Simulation summary

[DFT (r2SCAN)] Sn3Ge3Se5Te (#156), neutral Ge_Sn (site 2 of 3), 36-atom supercell, elemental reference states: energy of formation = 0.44 eV
[hybrid DFT (HSE06)] MgPd9Cu2 (#123), Zn_Cu, substitution level 1/8: near-Fermi-level density of states (DOS, window half-width ≈ 0.4 eV) = 0.639 states/eV per atom